First-principles data

Task: estimate the r²SCAN+rVV10 result for F$_2$ on clean α-Al$_2$O$_3$(0001) (coverage 0.73 per nm², reacted: split into 2 × F (on Al), 1 F-F bond opened) (remark: the gap nearly closes, so it's sensitive to the cell and method).
Answer: net Bader charge on the adsorbate's original atoms -1.75 e, vacuum level shift on adsorption 1.17 eV and magnitude of the adsorbate's Hirshfeld spin moment 0.02 μB

Task: estimate the B2GP-PLYP-D3(BJ)//ωB97X-D3(BJ) result for the gas-phase ion-pair formation e⁻ + Mo(tBu)Cl5 → Mo(tBu)Cl4⁺ (as loosely held pieces) + Cl⁻ + e⁻ (remark: not checked against measurements; the neutral has a lower form).
Answer: thermochemical threshold energy at 0 K 5.33 eV

Task: estimate the HSE06 hybrid DFT result for wz-AlN alloyed with P at an anion fraction of 4.17% (Al$_{48}$P$_2$N$_{46}$ supercell, cell shape and volume relaxed to zero stress) (remark: not checked against measurements).
Answer: lattice constant a 3.136 Å and lattice constant c 5.015 Å

Task: estimate the ωB97X-D3(BJ) result for the gas-phase protolysis NiCl2 + N2H4 → Ni(NH2NH)Cl + HCl.
Answer: Ni-Cl distance (reacting bond in the first reactant) 2.07 Å, Ni-Cl Mayer bond order (reacting bond in the first reactant) 1.15, Hirshfeld charge on the Ni in the first reactant 0.41 e, H-N distance (reacting bond in the second reactant) 1.02 Å and H-N Mayer bond order (reacting bond in the second reactant) 0.99

Q: What does harmonic transition-state theory on optB88-vdW//rev-vdW-DF2 give for the decomposition of surface-bound CH$_3$C(CH)C(CH$_2$)(CH$_3$)O to surface-bound CH$_3$C(C)C(CH$_2$)(CH$_3$)O and hydrogen adatom on Ru(0001) (remark: the same calculation in rev-vdW-DF2 missed its lab check on barriers)?
A: The log10 of the forward rate constant in s⁻¹ (200 °C) is 12.8, the log10 of the forward rate constant in s⁻¹ (300 °C) is 12.9, the log10 of the forward rate constant in s⁻¹ (400 °C) is 13.0 and the log10 of the backward rate constant in s⁻¹ (300 °C, per site at unit coverages) is 7.5.

Q: What does HSE06 ΔSCF on r²SCAN+rVV10 geometries give for an N atom (bonded to 2 C and Hf, and to Ga of the surface) of intact adsorbed Hf(NMe2)4 on clean surface of InGaZnO$_4$ in the amorphous phase (0.86 nm⁻² coverage) (remark: its lab check passed, but had no case like this; one small patch, and a learned potential made the glass; partly dissociated, with a bond stretched by over 18%)?
A: The core-level N 1s binding energy (from the vacuum level of the adsorbate-free surface, calibrated to one measured line) is 404.19 eV.

Q: What does r²SCAN+rVV10 give for the removal of one surface atom as PF3(g) on initially clean InP(110) with 6.1 adsorbed HF molecules per nm² (cell area 1.47 nm²) (remark: not checked against measurements; an upper bound)?
A: The removal energy (at the easiest site found, with any ligands taken from the surface) is 2.55 eV.

Task: estimate the PBEsol ΔSCF on r²SCAN+rVV10 geometries result for an N atom (bonded to 2 Ni and 3 Al of the surface) of reacted NF3 (split into N (on Al and Ni) and 3 × F (on Al)) on bare NiAl(110) (coverage 1.08 per nm²) (remark: its lab check passed, but had no case like this; other products may be lower).
Answer: core-level N 1s binding energy (from the Fermi level, calibrated to one measured line) 396.82 eV

Task: estimate the HSE06 hybrid DFT result for the F$_\text{i}$–V$_\text{Ga}$ center in wurtzite gallium mononitride (charge -1, spin 1/2, about C1 symmetry, nucleus: N with 4 Ga at 1.94 to 1.96 Å, 2.92 Å from the atom with the most spin).
Answer: net p spin on the atom (in its PAW sphere) 0.027 electrons

Task: estimate the GGA-PBEsol result for tetragonal (P42/nmc) HfO2 with Cr on 12.5% of the cation sites and compensating vacancies on 3.12% of the O sites (stress-free, one quasi-random Hf28Cr4O62 cell) (remark: not checked against measurements; the tetragonal cell is distorted, and is tetragonal only on average; the gap is narrow, which makes responses unsure).
Answer: mean optical permittivity 5.42

Task: estimate the r²SCAN+rVV10 result for Ruddlesden-Popper Sr2TiO4 ((001) film clamped to the lattice of SrMoO3, space group Fmm2, the ideal Ruddlesden-Popper cell's axes a ≤ b) (remark: not checked against measurements; functionals disagree on how polar it is; the cell is polar, so this may be a frozen ferroelectric's response).
Answer: ionic polarization from formal charges 5.1 μC/cm²

Task: estimate the RPBE//rev-vdW-DF2 result for Al(N(CH$_3$)$_2$)I2/Al$_3$Sc(111) (Al/Sc-terminated) (remark: the same calculation in rev-vdW-DF2 missed its lab check on binding energies).
Answer: harmonic free energy of adsorption at 10 Pa (200 °C) 0.44 eV, harmonic free energy of adsorption at 10 Pa (300 °C) 0.72 eV and harmonic free energy of adsorption at 10 Pa (400 °C) 1.00 eV

Q: What does rev-vdW-DF2 give for CH$_3$CH$_2$CH$_2$CH$_2$(ads) on TiN(100) with N/Ti termination?
A: The shortest bond from adsorbate C to surface Ti is 2.21 Å and the longest C-C bond length within the adsorbate is 1.53 Å.

Task: estimate the RPBE result for the Σ11 (332)[1-10] symmetric tilt grain boundary in rock-salt TaC (remark: not checked against measurements; a lower structure may exist).
Answer: grain boundary energy 1.899 J/m²

Task: estimate the HSE06-D3(BJ)//r²SCAN+rVV10 result for the reaction PH3(g) + CH3* → PH2* + CH4(g) (exchange with a surface group; the molecule's H atom bonds to the surface group's C atom, and the rest of the molecule stays on the surface) at a surface Al atom on otherwise clean AlAs(110) (a neighbouring As bears H, 1.36 nm² cell) (remark: not checked against measurements).
Answer: adsorption energy before reaction (negative if bound) -1.28 eV, reaction energy (from the separated reactants to the separated products) -0.71 eV, reaction energy (from the separated reactants to the adsorbed products, before desorption) -1.04 eV and desorption energy of the gaseous product 0.33 eV

Q: What does r²SCAN with HSE06 band edges give for Ag on Si's site in alpha-quartz SiO2 (P3221) (remark: an unsure finite-size correction; such peaks were too low in GaN)?
A: The emission peak if radiative (hole capture at charge -2) is 3.82 eV.

Task: estimate the r²SCAN+rVV10 result for one Cl atom on free-standing pristine monolayer 1H-WS2 (where it lands).
Answer: harmonic wavenumber of the guest with the sheet held still (highest mode) 163 cm-1

Q: What does GGA-PBEsol give for H$_2$NaPd$_3$ (Cmmm, orthorhombic) (r2SCAN cell and atomic positions, with b > a > c)?
A: The mean Fermi velocity is 6.04 ×10⁵ m/s.

Task: estimate the GGA-PBEsol result for Mn at the Σ5 [001] symmetric tilt grain boundary with (310) boundary plane in fcc Cu (substitutional solute on the Cu site, 2.47 atoms nm⁻²).
Answer: magnetic moment of the Mn solute 3.85 μB

Task: estimate the harmonic transition-state theory on r²SCAN+rVV10//rev-vdW-DF2 result for W(CH$_3$)$_4$(a) → W(CH$_3$)$_3$(a) + CH$_3$(a) on the tungsten (110) surface (remark: the same calculation in rev-vdW-DF2 missed its lab check on barriers).
Answer: log10 of the forward rate constant in s⁻¹ (200 °C) 12.7, log10 of the forward rate constant in s⁻¹ (300 °C) 12.7, log10 of the forward rate constant in s⁻¹ (400 °C) 12.8 and log10 of the backward rate constant in s⁻¹ (300 °C, per site at unit coverages) 5.8

Task: estimate the B2GP-PLYP-D3(BJ)//ωB97X-D3(BJ) result for the gas-phase dissociation AlMe2(nBu) → AlMe(nBu) + CH3 (remark: not checked against measurements).
Answer: bond dissociation energy at 0 K 3.47 eV

Task: estimate the r²SCAN+rVV10 result for the reaction [C4H9O3P]H* + MoOCl4 → [C4H9O3P]MoOCl3* + HCl at a full inhibitor layer of butylphosphonic acid (bound by BuPO3H2 → PC4H10O3* + ½ H2; 5.9 per nm²) on clean molybdenum (110) surface (supercell area of 1.54 nm²) (remark: not checked against measurements; from a constrained structure, not a true saddle; its electronic state is in doubt).
Answer: transition-state energy (relative to the separated reactants) 3.23 eV

Q: What does scalar-relativistic CCSD(T) give for a free pair of neutral hydrogen and fluorine atoms (lowest-energy state found, zero impact parameter, as a function of c.m. collision energy) (remark: not checked against measurements)?
A: The distance of closest approach (at 1000 eV) is 0.0823 Å.

Task: estimate the r²SCAN-D4//ωB97X-D3(BJ) result for the gas-phase dissociation InMe3(OMe2) → InMe3 + Me2O (remark: not checked against measurements).
Answer: bond dissociation energy at 0 K 0.53 eV

Task: estimate the RPBE on rescaled PBEsol geometries result for the step along [010] on the Al-terminated (100) surface of ruthenium monoaluminide (RuAl) (Pm-3m, cubic) (not reconstructed, height of one monolayer) (remark: not checked against measurements; not resolved from the numerical error).
Answer: step-step repulsion coefficient A (in an energy per length of A/w² for terraces of width w) 182 meV Å

Task: estimate the ωB97M-V/SMD//B3LYP-D4 result for the third transition state in the aqueous oxidation of the Ge-Si bond of Ge(SiH3)(OH)2-SiH3 (a cluster model of SiGe) by H2O2 (1 further explicit water, etchant at 1 mol/L, multistep oxidation; at this point: Ge-O forms, O-O breaks and 2 H transfers).
Answer: intrinsic atomic orbital charge on the central Ge 0.46 e, intrinsic atomic orbital charge on the leaving Si 1.02 e and Ge-O Wiberg bond order (forming bond) 0.15

Task: estimate the r²SCAN-D4//ωB97X-D3(BJ) result for the gas-phase abstraction Ir(EtCp)(cod) + CH3 → Ir(cyclo[CH2CH2CHCHCH2CHCHCH])(EtCp) + CH4 (cod: 1,5-cyclooctadiene) (remark: the same calculation in ωB97M-V missed its lab check on transition metals' reaction enthalpies).
Answer: reaction enthalpy at 298 K -60.1 kJ/mol

Q: What does HSE06 (partly with r²SCAN force constants) + T-matrix give for the point defect Si$_\text{Ge}$ in α-germanium (neutral charge state) (remark: not checked against measurements)?
A: The resonant phonon-scattering frequency is 3.7 THz.

Task: estimate the rev-vdW-DF2 result for P in place of one Si atom 1.9 Å below the Si-terminated NbSi2(10-12) surface (remark: this method missed its lab check on pure metals).
Answer: substitution energy (P taken from gaseous PH3 minus 3/2 H2, Si returned to solid Si) -0.75 eV and segregation energy (from the like site 4.1 Å deep, negative if this site is favored) -0.19 eV

Task: estimate the r2SCAN meta-GGA result for the point defect Mo$_\text{i}$ in trigonal yttrium oxide fluoride (remark: this charge state isn't settled).
Answer: distance from the Mo atom to its nearest neighbour, O (charge +6) 1.92 Å, distance from the Mo atom to its nearest neighbour, O (charge +5) 1.90 Å, distance from the Mo atom to its nearest neighbour, O (charge +4) 2.06 Å, distance from the Mo atom to its nearest neighbour, O (charge +3) 2.19 Å, distance from the Mo atom to its nearest neighbour, O (charge +2) 2.24 Å and distance from the Mo atom to its nearest neighbour, O (charge +1) 2.25 Å

Q: What does rev-vdW-DF2 give for the C$_6$H$_6$(ads) layer on hex-MoSi$_2$(10-11) (Si-term.) (A = 1.07 nm²) (remark: not checked against measurements; a forced packing, past saturation)?
A: The mean adsorption energy per adsorbate (negative if bound) (2.8 per nm²) is 0.27 eV.

In experiments on NiSi (Pnma), the work function is 4.84 eV.
Task: estimate the rev-vdW-DF2 result for a (1 1 0)-oriented surface of nickel monosilicide (NiSi) (Pnma, orthorhombic) (outer planes as cut: Si/Si/Ni2/Si at depths of 0.0/0.4/0.9/1.4 Å, axes: 5.2 × 3.4 × 5.6 Å) (remark: not checked against measurements).
Answer: work function 4.75 eV